Calculated properties

formula; symmetry; system; functional; remark; result
a-ZrSiO4; -; one H2O molecule; transition-state theory on r2SCAN+rVV10; "not checked against measurements; a learned potential made the glass; for the intact gas, which may also react with the glass; uncertain by an order of magnitude or more; a real film may be far more permeable; in some cells one of the path's saddles is unconfirmed, so the barrier may be too low, or a lower path may be missing"; "median log10 gas permeability over 5 cells (mol·m⁻¹·s⁻¹·Pa⁻¹, dilute limit, 200 °C) -21.9; median log10 gas permeability over 5 cells (mol·m⁻¹·s⁻¹·Pa⁻¹, dilute limit, 400 °C) -20.1; median log10 gas permeability over 5 cells (mol·m⁻¹·s⁻¹·Pa⁻¹, dilute limit, 900 °C) -18.1"
YAG (Y3Al5O12); Ia-3d; Fe on Y's site; DD-RSH-CAM; "a further charge may be stable; this method missed its lab check"; lowest stable charge state -1 e
(3 OH + H2O)/AlN(0001) with one adsorbate atop every surface Al; -; "band of the Al-O stretch of OH bonded to Al (mixed with the bend of OH bonded to Al; motion of the slab's own bonds; the higher in wavenumber of 2 such; 2 modes per cell), 1.0 nm² per periodic cell"; r2SCAN+rVV10; "the slab has an unscreened polarization field; noisy force constants"; harmonic band position averaged over modes with intensities as weights 797 cm-1
rutile SnO2; P4_2/mnm; S_O, total spin moment of 1 μB in the +5 charge state and 0 μB in the +4 charge state; DFT-r2SCAN; "one charge is never the lowest (negative U); the same atoms are lower as another defect; it has rearranged away from the named sites; an unsure charge correction; one charge would lose its carrier to a band; this method missed its lab check"; "transition level (5+/4+) above Ev -0.12 eV; transition level (5+/4+) below Ec 1.90 eV"
cleavage of the SiF2-Si back bond (the Si-Si bond) by water with NH3 as helper on an edge of a ten-atom Si cluster capped with H, representing a Si(100) face, in aqueous solution; -; 3 additional explicit water molecules, 1 M etchant, associative mechanism; LC-ωPBE-D3(BJ)/SMD//B3LYP-D4; this method missed its lab check; "effective activation Gibbs energy at 25 °C (maximum rise above the lowest preceding minimum, reactants included) 49.9 kJ mol⁻¹; log10 of the per-bond transition state theory rate in s⁻¹ at 25 °C in 1 M etchant 4.1"
reaction Si3H8* → SiH3SiH2* + SiH3* on Si-terminated PtSi(011) (axes b < a < c) precovered with 15.8 Si per nm²; -; slab cell with a surface area of 1.58 nm²; harmonic transition-state theory on optB88-vdW//rev-vdW-DF2; "the same calculation in rev-vdW-DF2 missed its lab check on clean surfaces' barriers; the search may have missed a lower arrangement of the layer"; "log10(kf/s⁻¹) at 200 °C 1.5; log10(kf/s⁻¹) at 300 °C 3.4; log10(kf/s⁻¹) at 400 °C 4.7; log10 γ at 300 °C, γ = reaction probability per gas-surface collision -7.5"
SiO2 on 4H-SiC(1-100); -; "C atom (bonded to 1 C at 1.56 Å and 3 Si at 1.90 to 1.95 Å; bonded to the added C; 1.1 Å into the 4H-SiC from the interface) at interstitial C (charge -1; spin moment 1 μB; 0.9 Å into the 4H-SiC from the interface) in a stack"; PBEsol ΔSCF on HSE06 geometries; "atoms' shifts narrowly missed their lab check; one small model of the interface; the mean of any spin-split line; includes a wider rearrangement of the stack; atoms move off their sites"; ΔEB(C 1s) relative to the same atom in the defect-free system 0.19 eV
CH3CH2OH* → CH2CH2OH* + H* on Ir(111) precovered with 2.9 CH2CHCH2/nm²; -; slab cell with a surface area of 1.03 nm²; r2SCAN+rVV10//rev-vdW-DF2; the same calculation in rev-vdW-DF2 missed its lab check on clean surfaces' barriers; "activation energy from the adsorbed reactant 0.73 eV; reverse activation energy relative to the separately adsorbed products 1.03 eV"